Simulation summary

compound; space group; system; experimental value; theory; remark; result
InSr3; #123; -; -; DFT-HSE06; -; calculated band-gap energy 0.0 eV
Ga4PAsSb2; #25; -; -; DFT-PBEsol; -; "arithmetic mean of the Voigt and Reuss shear moduli 37.04 GPa; modulus of elasticity (Hill average) 92.72 GPa; ν_H 0.252; hardness (Vickers, empirical estimate) 5.593 GPa; aggregate compressional wave velocity V_P 4.606 km/s"
AgLi2NaI4; #121; uniaxial [110] strain of -3%; -; DFT-r2SCAN; -; "lowest optical phonon frequency at Γ (imaginary shown as negative) 32.81 cm⁻¹; average high-frequency dielectric constant 3.209; n_avg (long-wavelength limit, mean over directions) 1.791"
Pt6SiGe3; C2/m; +0.8% uniaxial strain along [100]; -; PET-OMAD-S (machine-learned potential); without LO-TO splitting; highest-frequency Γ mode without LO–TO splitting 284 cm⁻¹
Hg2CdSe2Te; #44; -; -; DFT (LDA); -; calculated band-gap energy 0.0 eV
CdAg2GeSe3Te; #8; +1.6% (010) biaxial strain; -; DFT-PBEsol; -; volume per atom 27 Å³ per atom
Ga2AlZr; #123; using the ZrZnGa2 cell parameters; -; r²SCAN+SOC; -; "electronic density of states near the Fermi level (within about 0.2 eV) 0.413 states/eV per atom; mean carrier speed at the Fermi energy 7.594 10⁵ m/s"
In4Ga2P3As3; Pmm2; -; -; PET-MAD-S 1.6 (machine-learned potential); -; formation enthalpy -0.4 eV per atom
In3PAs2; #44; -; -; DFT-PBEsol; -; Debye temperature from elastic wave velocities 253.1 K
Ga2Ru2YB; #123; -; -; WC; -; electronic density of states near the Fermi level (within about 0.2 eV) 0.332 states/eV per atom
In2Y2SeS5; #8; -; -; rVV10; -; formation enthalpy -1.4 eV per atom
Y2ZrN3; I4/mmm; -; -; DFT-PBEsol; -; "C33 422.9 GPa; C44 134.9 GPa; ν_H 0.205; aggregate compressional wave velocity V_P 7.785 km/s; polycrystalline shear wave velocity 4.744 km/s; Debye temperature from elastic wave velocities 658.0 K"
InAgPt2; #123; -; -; DFT-PBEsol; -; formation enthalpy -0.3 eV per atom
copper aluminum ditelluride (CuAlTe2); #6; under 2 GPa; CuAlTe2 (I-42d) at ambient pressure: band gap 2.06 eV (approximate); HSE06+D3; doubtful; calculated direct band gap 1.322 eV
LaBaTeS; #12; -; -; r²SCAN+SOC; -; volume per atom 33 Å³ per atom
zirconium disulfide (ZrS2); #166; under 1 GPa; -; r²SCAN+D3(BJ); -; lowest optical phonon frequency at Γ (imaginary shown as negative) 165.0 cm⁻¹